Simulation summary

formula; functional; remark; transition-state Hf–C bond length for the bond being broken [Å]; Q_ads^TS (Bader, net) [e]; ZPE difference between transition state and initial state [eV]
the reaction Hf(CH3O)(MeCp)(CH3)* → Hf(CH3O)(MeCp)* + CH3* on Hf/N-terminated HfN(100); rev-vdW-DF2; the saddle has no imaginary mode on a rigid slab; 3.41; -0.73; -0.03